Simulation summary

With r²SCAN, we obtain for NdSc4BiSb4 (neodymium scandium bismuth antimonide) (space group No. 87) a shear modulus G of 37 GPa and an elastic modulus of 94 GPa.

With r²SCAN, we obtain for Sc2BiAs (scandium bismuth arsenide) (space group No. 129) a shear modulus G of 44 GPa and an elastic modulus of 109 GPa.

With r²SCAN, we obtain for Sr3LuScO6 (strontium lutetium scandium oxide) (space group No. 167) a shear modulus G of 62 GPa and an elastic modulus of 155 GPa.

Calculations on Fe3NiP3 (iron nickel phosphide) (space group No. 62) with r²SCAN yield a shear modulus G of 91 GPa and an elastic modulus of 231 GPa.

Calculations on Zr4SnS8 (zirconium tin sulfide) (space group No. 166) with r²SCAN yield a shear modulus G of 30 GPa and an elastic modulus of 73 GPa.

Calculations on Y7TiGeW7O32 (space group No. 1) with r²SCAN+U yield a shear modulus G of 68 GPa and an elastic modulus of 177 GPa.

Calculations on V2O5 (vanadium oxide) (space group No. 85) with r²SCAN+D4 yield a shear modulus G of 35 GPa and an elastic modulus of 79 GPa.

With r²SCAN, we obtain for V4S5 (space group C2/m) a shear modulus G of 49 GPa and an elastic modulus of 120 GPa.

With r²SCAN, we obtain for Bi2PdO4 (bismuth palladium oxide) (space group No. 130) a shear modulus G of 22 GPa and an elastic modulus of 59 GPa.

Calculations on CuTi8N4S8 (space group No. 166) with r²SCAN yield a shear modulus G of 56 GPa and an elastic modulus of 142 GPa.

With r²SCAN, we obtain for Be2GaVN4 (beryllium gallium vanadium nitride) (space group No. 121) a shear modulus G of 114 GPa and an elastic modulus of 287 GPa.

With r²SCAN, we obtain for HfRu2Si2 (hafnium ruthenium silicide) (space group No. 139) a shear modulus G of 89 GPa and an elastic modulus of 234 GPa.

Calculations on CoMnO4 (cobalt manganese oxide) (space group No. 15) with r²SCAN+U yield a shear modulus G of 72 GPa and an elastic modulus of 178 GPa.

With r²SCAN, we obtain for WSi2 (tungsten silicide) (space group No. 12) a shear modulus G of 162 GPa and an elastic modulus of 387 GPa. In experiments on WSi2 (I4/mmm), the shear modulus is 204 GPa and the Young's modulus is 468 GPa.

Calculations on kyawthuite (BiSbO4) with r²SCAN+rVV10 yield a shear modulus G of 70 GPa and an elastic modulus of 173 GPa.

With r²SCAN, we obtain for MnFe3Al4 (space group I4/mmm) a shear modulus G of 57 GPa and an elastic modulus of 148 GPa.

Calculations on La2BiO2 (lanthanum bismuth oxide) (space group No. 139) with r²SCAN yield a shear modulus G of 32 GPa and an elastic modulus of 82 GPa.

With r²SCAN, we obtain for Pt2SbTe3 (space group No. 12) a shear modulus G of 28 GPa and an elastic modulus of 71 GPa.

With PBEsol, we obtain for Ni4GaGe3 (nickel gallium germanide) (space group No. 6) a shear modulus G of 62 GPa and an elastic modulus of 164 GPa.

With r²SCAN, we obtain for Na3Y4AgSe6S2 (space group No. 166) a shear modulus G of 27 GPa and an elastic modulus of 67 GPa.

Calculations on Fe5Al3B2 (space group P4/mbm) with r²SCAN yield a shear modulus G of 53 GPa and an elastic modulus of 143 GPa.

With r²SCAN, we obtain for CsInO2 (cesium indium oxide) (space group No. 33) a shear modulus G of 17 GPa and an elastic modulus of 45 GPa.

Calculations on CrSi (chromium silicide) (space group No. 129) with r²SCAN yield a shear modulus G of 157 GPa and an elastic modulus of 384 GPa. In experiments on CrSi (P213), the Young's modulus is 269.78 GPa.

With r²SCAN+rVV10, we obtain for K3BiO (space group Cm) a shear modulus G of 8 GPa and an elastic modulus of 22 GPa.